First-principles data

clean anatase TiO2(101) surface, Al atom (in CH3Al; bonded to C, and to 3 O of the surface) of the adsorbed product of the step AlMe2* → AlMe* + Me* (earlier: AlMe3 monomer dissociates at its bond to Me), adsorbed at a surface density of 0.86 × 10¹⁴ per cm² by r2SCAN on r2SCAN+rVV10 geometries (remark: the product may have lower forms) → atoms-in-molecules (AIM) charge on Al in the ground state 2.40 e, final-state partial charge on Al from Bader analysis, including the charge of the core hole 2.71 e, core-hole-induced increase in the adsorbate's Bader electron count (overestimates CT) 0.33
bare Al(111), surface Al atom (bonded to 6 Al, and to N of the adsorbate; 0.7 Å above the adsorbate-free surface's top heavy atom) beside intact adsorbed SiMe2(NMe2)2, coverage 0.91 per nm² by r2SCAN on r2SCAN+rVV10 geometries → atoms-in-molecules (AIM) charge on Al in the ground state 0.52 e, final-state partial charge on Al from Bader analysis, including the charge of the core hole -0.52 e
adsorbate-free wurtzite-type ZnO(10-10), Al atom (in C4H10AlO; bonded to O and C, and to 2 O of the surface) of the adsorbed product of the step AlMe2(OiPr) → AlMe(OiPr)* + Me*, adsorbed at a surface density of 0.75 × 10¹⁴ per cm² by r2SCAN on r2SCAN+rVV10 geometries (remark: the product may have lower forms) → atoms-in-molecules (AIM) charge on Al in the ground state 2.41 e, final-state partial charge on Al from Bader analysis, including the charge of the core hole 2.69 e, core-hole-induced increase in the adsorbate's Bader electron count (overestimates CT) 0.32
Si(100)-(2×1), with one F on each dimer atom, Al atom (bonded to 3 C, and to F of the surface) of intact adsorbed AlMe3, coverage 0.85 per nm² by r2SCAN on r2SCAN+rVV10 geometries (remark: at best metastable, as a reacted form is lower) → atoms-in-molecules (AIM) charge on Al in the ground state 2.30 e, final-state partial charge on Al from Bader analysis, including the charge of the core hole 2.37 e, core-hole-induced increase in the adsorbate's Bader electron count (overestimates CT) 0.14
H-terminated Si0.5Ge0.5(100)-(2×1) (one H per dimer atom), Al atom (in C4H10AlO; bonded to O and C, and to Si of the surface) of the adsorbed product of the step Si-H* + AlMe2(OiPr) → Si-AlMe(OiPr)* + CH4, adsorbed at a surface density of 0.82 × 10¹⁴ per cm² by r2SCAN on r2SCAN+rVV10 geometries (remark: one random arrangement of the alloy; the product may have lower forms) → atoms-in-molecules (AIM) charge on Al in the ground state 2.17 e, final-state partial charge on Al from Bader analysis, including the charge of the core hole 1.52 e, core-hole-induced increase in the adsorbate's Bader electron count (overestimates CT) 1.19
Ru(0001) with one fcc-bound H atom per top-layer Ru atom, Al atom (bonded to H and 2 C, and to 2 Ru of the surface) of intact adsorbed AlHMe2, adsorbed at a surface density of 0.99 × 10¹⁴ per cm² by r2SCAN on r2SCAN+rVV10 geometries (remark: a bond of the surface opens) → atoms-in-molecules (AIM) charge on Al in the ground state 2.21 e, final-state partial charge on Al from Bader analysis, including the charge of the core hole 1.83 e, core-hole-induced increase in the adsorbate's Bader electron count (overestimates CT) 0.98
bare Au(111) surface, Al atom (in C2H6Al; bonded to 2 C, and to 2 Au of the surface) of the adsorbed product of the step AlMe3 → AlMe2* + Me*, adsorbed at a surface density of 0.86 × 10¹⁴ per cm² by r2SCAN on r2SCAN+rVV10 geometries (remark: the real surface's full reconstruction is left out; the product may have lower forms) → atoms-in-molecules (AIM) charge on Al in the ground state 2.16 e, final-state partial charge on Al from Bader analysis, including the charge of the core hole 1.70 e, core-hole-induced increase in the adsorbate's Bader electron count (overestimates CT) 1.15
NiSi2 (space group Fm-3m, #225), Al substituting for Ni by r²SCAN → Bader charge on Al 2.19 e, atomic magnetic moment of aluminum 0 μ_B, defect relaxation volume 13.0 Å³, d_min(Al-Si) 2.47 Å
rhombohedral LaAlO3, F–H complex (F_O–H_i), charge 0, atom: Al with 1 H at 1.80 Å, 5 O at 1.85 to 1.97 Å and 1 F at 2.41 Å, 1.8 Å from the defect by r²SCAN → QTAIM atomic charge of Al in the ground state 2.50 e, change in Al Bader charge relative to the perfect crystal -0.02 e
monoclinic HfO2, Al–Cu complex (Al_Hf–Cu_i), charge 0, atom: Al with 5 O at 1.79 to 2.04 Å and 1 Cu at 2.42 Å, part of the defect by r²SCAN → QTAIM atomic charge of Al in the ground state 2.50 e
clean AlN(10-10) surface, surface Al atom (bonded to 3 N, and to N of the adsorbate; level with the adsorbate-free surface's top heavy atom; Al-N 1.80 to 1.89 Å, Al-adsorbate N 2.00 Å; one of 3 alike) beside reacted Ta(NMe2)5 (split into C8H24N4Ta (on Al and N) and C2H6N (on Al)), adsorbed at a surface density of 0.59 × 10¹⁴ per cm² by r2SCAN on r2SCAN+rVV10 geometries (remark: other products may be lower) → atoms-in-molecules (AIM) charge on Al in the ground state 2.40 e, final-state partial charge on Al from Bader analysis, including the charge of the core hole 2.68 e, initial-state Al 2p3/2 CLS range over like atoms (max − min) 0.48 eV
rutile GeO2 (space group P42/mnm), Al on Ge's site next to Sb on Ge's site, charge 0, atom: Al with 6 O at 1.85 to 1.92 Å, part of the defect by r²SCAN → QTAIM atomic charge of Al in the ground state 2.54 e
4H-SiC, Al–F complex (Al_Si–F_C), 4H polytype, charge +2, on the C site with 4 Si at 1.89 Å and the Si site with 4 C at 1.89 to 1.90 Å, atom: Al with 3 C at 1.92 to 1.93 Å and 1 F at 2.02 Å, part of the defect by r²SCAN → QTAIM atomic charge of Al in the ground state 2.31 e
clean InAs(110) surface, Al atom (in C2H6Al; bonded to 2 C, and to 2 As of the surface) of the adsorbed product of the step AlMe3 → AlMe2* + Me*, adsorbed at a surface density of 0.64 × 10¹⁴ per cm² by r2SCAN on r2SCAN+rVV10 geometries (remark: the product may have lower forms) → atoms-in-molecules (AIM) charge on Al in the ground state 2.16 e, final-state partial charge on Al from Bader analysis, including the charge of the core hole 1.69 e, core-hole-induced increase in the adsorbate's Bader electron count (overestimates CT) 0.99
α-Al2O3, Y–vacancy complex (Y_Al–v_O), charge +2, atom: Al with 5 O at 1.76 to 1.93 Å, 2.2 Å from the defect by r²SCAN → QTAIM atomic charge of Al in the ground state 2.46 e, change in Al Bader charge relative to the perfect crystal -0.05 e
m-ZrO2, Al–C complex (Al_Zr–C_O), charge +1, on the O site with 3 Zr at 2.05 to 2.16 Å, atom: Al with 4 O at 1.83 to 1.94 Å and 1 C at 1.92 Å, part of the defect by r²SCAN → QTAIM atomic charge of Al in the ground state 2.44 e